{"compound": "Al2CdSe3Te", "space_group": "P1", "method": "GGA-PBEsol", "mean electronic relative permittivity": 6.986, "long-wavelength refractive index (mean over directions)": 2.643}
{"compound": "GaCsS2", "space_group": "I4/mcm", "method": "r²SCAN", "mean electronic relative permittivity": 4.206, "long-wavelength refractive index (mean over directions)": 2.051, "birefringence (extraordinary less ordinary index)": 0.261}
{"compound": "Ti4Pt4In2BiSb", "space_group": "I-4", "system": "+4.5% uniaxial strain along [110], other dimensions held", "method": "GGA-PBEsol", "remark": "doubtful", "mean electronic relative permittivity": 23.55, "long-wavelength refractive index (mean over directions)": 4.853}
{"compound": "Si2GeO6", "space_group": "Cm", "method": "r²SCAN", "mean electronic relative permittivity": 3.366, "long-wavelength refractive index (mean over directions)": 1.835}
{"compound": "AuCs2Cl", "space_group": "Fm-3m", "method": "EV93", "mean electronic relative permittivity": 3.300, "long-wavelength refractive index (mean over directions)": 1.817, "birefringence (extraordinary less ordinary index)": 0.000}
{"compound": "SnCdO3", "space_group": "Cmcm", "method": "GGA-PBEsol", "remark": "doubtful", "mean electronic relative permittivity": 5.658, "long-wavelength refractive index (mean over directions)": 2.379}
{"compound": "Al2RbKO4", "space_group": "I-4", "method": "r²SCAN", "mean electronic relative permittivity": 2.643, "long-wavelength refractive index (mean over directions)": 1.626, "birefringence (extraordinary less ordinary index)": -0.007}
{"compound": "PdP2O6", "space_group": "Pmna", "method": "GGA-PBEsol", "mean electronic relative permittivity": 3.219, "long-wavelength refractive index (mean over directions)": 1.794}
{"compound": "Sn2CdCaP4", "space_group": "I-4", "method": "r²SCAN", "remark": "doubtful", "mean electronic relative permittivity": 9.006, "long-wavelength refractive index (mean over directions)": 3.001}
{"compound": "MgS", "space_group": "F-43m", "experiment": "MgS (Fm-3m): refractive index = 2.271 (at 589 nm, 298 K); MgS (rock-salt, Fm-3m): electronic permittivity = 5.11", "method": "r2SCAN+D4", "mean electronic relative permittivity": 3.765, "long-wavelength refractive index (mean over directions)": 1.940, "birefringence (extraordinary less ordinary index)": 0.000}
{"compound": "KRb3Br4F4", "space_group": "Amm2", "method": "r2SCAN+D3(BJ)-ATM", "mean electronic relative permittivity": 2.681, "long-wavelength refractive index (mean over directions)": 1.637}
{"compound": "AlGaInYAs4", "space_group": "Pm", "method": "r²SCAN", "remark": "doubtful", "mean electronic relative permittivity": 10.09, "long-wavelength refractive index (mean over directions)": 3.176}
{"compound": "SnMgN2", "space_group": "Pna2_1", "method": "GGA-PBEsol", "remark": "doubtful", "mean electronic relative permittivity": 6.192, "long-wavelength refractive index (mean over directions)": 2.488}
{"compound": "RhRbS2", "space_group": "R3m", "method": "GGA-PBEsol", "remark": "doubtful", "mean electronic relative permittivity": 10.10, "long-wavelength refractive index (mean over directions)": 3.178}
{"compound": "GaAlIn2Te6", "space_group": "P1", "method": "GGA-PBEsol", "remark": "doubtful", "mean electronic relative permittivity": 11.51, "long-wavelength refractive index (mean over directions)": 3.392}
{"compound": "Ta2KCsO6", "space_group": "Fm-3m", "method": "GGA-PBEsol", "mean electronic relative permittivity": 5.974, "long-wavelength refractive index (mean over directions)": 2.444, "birefringence (extraordinary less ordinary index)": 0.000}